Within AM05, Ta₂LuYN₄ (space group P-3m1, No. 164) (3/3 superlattice) is found to have a DOS within ~0.4 eV of EF of 0.042 states/eV per atom.